First-principles data

1. Cu self-diffusion along the Σ9 (111)/(-1-15)[1-10] asymmetric tilt grain boundary in fcc Cu: RPBE (remark: the same calculation in r2SCAN missed its lab check; may depend on the cell's width) change in diffusion activation energy from bulk to boundary (direction of lowest activation energy) -0.79 eV